Calculated properties

clean Al(100) surface after addition of 3.1 Cl/nm², recoil ejection of AlCl from the surface, kick along the outward normal to the group fragment of 1 Al and 1 Cl as a whole with ligands that it shared with its neighbours, which has 6 Al-Al and 1 Cl-Al bonds to the surface and whose Al lies 3.98 Å below the highest atom, 1.27 nm² cell at 0 K, one trajectory after a recoil of 4.351 eV
functional: r2SCAN molecular dynamics
kinetic energy of the fragment of 1 Al and 1 Cl along the normal (at 15.17 fs): 3.85 eV
kinetic energy of the fragment of 1 Al and 1 Cl along the normal (at 31.4 fs): 2.98 eV
kinetic energy of the fragment of 1 Al and 1 Cl along the normal (at 49.19 fs): 2.22 eV
kinetic energy of the fragment of 1 Al and 1 Cl along the normal (at 67.57 fs): 1.65 eV
kinetic energy of the fragment of 1 Al and 1 Cl along the normal (at 93.01 fs): 1.14 eV
kinetic energy of the fragment of 1 Al and 1 Cl along the normal (at 120.28 fs): 0.76 eV